Calculated properties

* SrLaAgS₃ [#12]: r²SCAN+rVV10 computed direct band gap 1.29 eV